First-principles data

zinc-blende AlAs [F-43m], +2.4% uniaxial strain along [001] / PBE+D3(BJ) / directionally averaged hole effective mass (harmonic mean) 0.242 m_0 / strain energy per atom 3.137 meV per atom / uniaxial normal stress (compression negative) 1.877 GPa